DFT results

We ran rev-vdW-DF2 on NbCsOF4 (C2) and found that its net magnetization is 0.00 μ_B/atom.